Simulation summary

Calculations on an O atom (bonded to 3 Zn at 1.89 to 1.95 Å) in amorphous In-Ga-Zn-O (In:Ga:Zn = 1:1:4) (non-defective cell, melt-quench realization 6) with r2SCAN with semicore states (remark: such values missed their lab check; a learned potential made the glass) yield a ¹⁷O QCC (C_Q) of 4.65 MHz.

Calculations on the vapor-phase conversion of SiH$_2$ClCH$_3$ and BH$_3$ into SiH$_3$Cl and BH$_2$CH$_3$ by exchange of ligands with transition-state theory with Eckart tunneling on PBE0-D3(BJ)//ωB97X-D3(BJ) (remark: not checked against measurements) yield a log10 of the high-pressure-limit rate constant (cm³ molecule⁻¹ s⁻¹) at 100 °C of -19.0, a log10 of the high-pressure-limit rate constant (cm³ molecule⁻¹ s⁻¹) at 200 °C of -17.9, a log10 of the high-pressure-limit rate constant (cm³ molecule⁻¹ s⁻¹) at 300 °C of -17.2 and a log10 of the high-pressure-limit rate constant (cm³ molecule⁻¹ s⁻¹) at 400 °C of -16.7.